DFT results

- Bi₂Ga₂Ge₂SSe (Pm, No. 6): rev-vdW-DF2 volume 27.6 Å^3/atom
- Co₅Nb (Cmmm, No. 65): PBEsol+DMFT largest lasting magnetic moment of any d shell in the paramagnetic regime 0.582 μ_B, max. d-shell μ_inst 1.738 μ_B, quasi-particle mass in units of the bare band mass 1.858
- BrCl₃W (C2/m, No. 12), Se incorporated on the Br sublattice, 1 of 6 replaced: HISS (remark: doubtful) theoretical width of the largest electronic gap close to EF 1.218 eV, M_tot per cell 1 μ_B
- S₃TeVW (P3m1, No. 156): optB86b-vdW DOS within ~0.4 eV of EF 0.353 states/eV per atom, spin polarization near the Fermi level -21.87 %, maximum local spin moment 0.681 μ_B
- NaO₉Sr₂Ta₃ (P3̄m1, No. 164): HSE06 DOS within ~0.4 eV of EF 0.169 states/eV per atom
- Cu₂Ti (Fd3̄m, No. 227), Mg incorporated on the Ti sublattice, 1 of 8 replaced: LDA DOS within ~0.4 eV of EF 1.140 states/eV per atom, spin polarization near the Fermi level 20.64 %, M_tot per cell 8.97 μ_B, maximum local spin moment 0.894 μ_B
- 2H-GaP, Fe incorporated on the Ga sublattice, 1 of 18 replaced: r2SCAN M_tot per cell 5.002 μ_B, maximum local spin moment 3.568 μ_B
- O₈Si₂Sr₃V (P3̄m1, No. 164), neutral vacancy on the Si sublattice, cell size N_atoms = 42: HSE12s (remark: doubtful) theoretical width of the largest electronic gap close to EF 2.513 eV
- Ag₆AlMg₅ (C2/m, No. 12), neutral Al antisite on the Ag site (next to 6 Ag, 1 Al and 7 Mg), cell size N_atoms = 24: PBEsol DOS within ~0.4 eV of EF 0.275 states/eV per atom
- AgSc₄Zn₅ (P4/mmm, No. 123), (110)-oriented surface, d_slab = 9.3 Å: HSE06 DOS within ~0.2 eV of EF 0.609 states/eV per atom
- SSbScSe₂ (Pm, No. 6): LDA (remark: doubtful: it includes the strain energy of another functional's geometry) formation energy referenced to the P21/m phases of ScSbSe₃ and ScSbS₃ 5.934 meV/atom
- Fe₅TaTi₄ (P4/mmm, No. 123), (110)-oriented surface, d_slab = 8.3 Å: PBEsol surface formation energy 2.72 J m⁻²
- AlIr₂SbTa₂ (I4̄2d, No. 122), (110)-oriented surface, d_slab = 6.4 Å: r2SCAN+D3(BJ)-ATM theoretical band gap 0.00 eV
- In2Ga2STe5 (Cm), neutral S-on-Te antisite (next to 1 Ga and 2 In), 30-atom cell, from the pure elements: MACE-MPA-0+D3(BJ) (machine-learned potential) formation enthalpy -0.65 eV
- Al₂As₃In (Cmc2₁, No. 36), neutral Al antisite on the As site (next to 2 Al and 2 In), pure-element reservoirs, 36-atom supercell: r2SCAN+D3(BJ)-ATM (remark: doubtful: it includes the strain energy of another functional's geometry) formation enthalpy 3.58 eV
- In₄Sn₅ (C2/m, No. 12), (010)-oriented surface, d_slab = 7.2 Å: HSE06 (remark: doubtful: it includes the strain energy of another functional's geometry) surface formation energy 0.34 J m⁻²
- Cu₄Ge₂Ti₃ (P31m, No. 157), neutral Cu antisite on the Ti site, pure-element reservoirs, 27-atom supercell: r2SCAN formation enthalpy 1.97 eV
- ordered Sn₀.₂₅Ge₀.₇₅ (R3m, No. 160), neutral native Sn interstitial, Ge-rich limit, 32-atom supercell: PET-OMat-S (machine-learned potential) formation enthalpy 1.89 eV
- BrClLi₄O (Cmcm, No. 63): LDA formation enthalpy -2.00 eV per atom
- SrPd2ZnAl (I-4m2): rev-vdW-DF2 DOS within ~0.2 eV of EF 0.433 states/eV per atom
- Sr3TaTi2O9 (P-3m1), neutral Ta-on-Ti antisite, 45-atom cell: r2SCAN DOS within ~0.4 eV of EF 0.209 states/eV per atom
- Cu₁₃Zn₃ (P6̄m2, No. 187), Li incorporated on the Zn sublattice (site 1 of 2), 1 of 9 replaced: r2SCAN a-axis lattice constant 5.108 angstrom, unit cell dimension c 8.326 angstrom, ⟨d⟩ from the doped site to its 12 NNs 2.557 angstrom, relative change in mean atomic volume -0.214 %
- wurtzite BeSe: HSE06 strong optical absorption onset E_onset at 10 μm⁻¹ 5.594 eV, optical reflectance for 589 nm light 17.20 %, index of refraction at 589 nm 2.417, k (589 nm) 0.000, index of refraction at 193 nm 4.304, k (193 nm) 1.181
- Ba₃Ga₂Pd₂ (Immm, No. 71): r2SCAN volume 30.2 Å^3/atom